DFT results

According to HSE06 on r2SCAN geometries, Ge-doped InAlP2 (P-4m2, 1.4×10²¹ cm⁻³, 12.5% of In sites substituted) (ordered alloy, periodic array of neutral dopants, at the undoped r2SCAN lattice, no spin-orbit coupling) (remark: not checked against measurements) has a theoretical majority-channel Ge s gap-level centroid, E − E_VBM of 1.81 eV, a theoretical lowest energy of the majority-spin Ge s-like state in the forbidden gap, measured from the valence-band maximum of 1.65 eV, a theoretical upper edge of the majority-spin germanium s level in the band gap above the valence-band maximum of 1.91 eV, a filling of the majority-spin germanium s level in the gap of 100 % and a Ge weight of the majority-spin Ge s gap level of 29 %.